Computed values

Compound	Symmetry	Functional	Remark	low-frequency dielectric constant
TiSiC2	Cm	DFT (PBEsol)	doubtful	19